Computed values

formula; symmetry; case; functional; remark; E_f [eV atom⁻¹]; experimental value
Sr2H3NO6; P-62m, hexagonal; -; LDA; doubtful: it includes the strain energy of another functional's geometry; -1.89; -
V2Cr2TlO10; C2/m, monoclinic; -; PBE+U; -; -1.97; -
CaCuNiF6; P-31c, trigonal; -; PBE+U; -; -2.78; -
cubic BaSi2; P4132; -; rSCAN; doubtful: it includes the strain energy of another functional's geometry; -0.41; BaSi2 (Pnma): formation enthalpy = -36.6 kcal/mol, or -0.529 eV/atom (298 K)
TiMo5N6; C2/m, monoclinic; -; PBEsol; -; -0.85; -
SiO2; P6222, hexagonal; -; PBE+D3; doubtful: it includes the strain energy of another functional's geometry; -2.87; SiO2 (phase not stated): formation enthalpy = -911 kJ/mol
CdCuO2; P4/mmm, tetragonal; -; LDA; doubtful: it includes the strain energy of another functional's geometry; -0.83; -
Al6SbAs5; P3m1, trigonal; -; PBEsol; -; -0.36; -
SrPbSn2O6; I4mm, tetragonal; -; PBE; -; -1.77; -
ZrGe3O8; Immm; -; SevenNet-0 (machine-learned potential); -; -2.00; -
ThRu2Sn2; I4/mmm, tetragonal; -; r2SCAN; -; -0.35; -
In2PbHfO4; P-3m1, trigonal; -; MACE-MPA-0 (machine-learned potential); -; -1.79; -
Ni3Cu3Sn2; R-3m, rhombohedral; -; PBEsol; doubtful: it includes the strain energy of another functional's geometry; -0.08; -
Ga2SbAs; P-4m2; -; PBE; -; -0.23; -
rock-salt PaN; -; -; PBEsol; -; -1.75; -
Dy3Ni2Cd9; Immm; -; PBE; -; -0.20; -
HfPtSe4; P2/m, monoclinic; -; rev-vdW-DF2; doubtful: it includes the strain energy of another functional's geometry; -0.77; -
MnFe2Co; Pmmm, orthorhombic; -; SCAN; doubtful: it includes the strain energy of another functional's geometry; 0.00; -
ScGaAl2O6; Cm, monoclinic; -; SevenNet-0+D3(BJ) (machine-learned potential); -; -2.87; -
ScPb2PS6; Fm-3m, cubic; -; PBEsol; -; -0.47; -
TiSSe; P-3m1, trigonal; -; MACE-MPA-0 (machine-learned potential); doubtful: it includes the strain energy of another functional's geometry; -1.07; -
CuGeSSe; Pm, monoclinic; -; LDA; doubtful: it includes the strain energy of another functional's geometry; -0.19; -
VMo2Si6; Fmmm, orthorhombic; -; PBE; -; -0.46; -
PbB2GeO6; R-3; -; PBE; -; -1.86; -
Sr2ZrNbO6; P4/mmm, tetragonal; P4/mmm before relaxation; PBE; -; -3.05; -
TmNi8P5; Pmmn, orthorhombic; -; PBE; -; -0.63; -
DyFe2CoGa2; P6/mmm; -; PBE; -; -0.27; -
ordered Hf0.25Ti0.75Si; P21/m, monoclinic; ordered, space group P21/m, 30% unlike pairs; r2SCAN; -; -0.80; -
ordered MoS1.5Se0.5; R3m, rhombohedral; -; optB88-vdW; doubtful: it includes the strain energy of another functional's geometry; -0.93; -
Y2OSe2; Pnma; -; PBEsol; -; -2.55; -
LuTbMn4; F-43m, cubic; -; SevenNet-0 (machine-learned potential); -; 0.07; -
CdRhPtBi; F-43m, cubic; -; MACE-MPA-0 (machine-learned potential); -; -0.07; -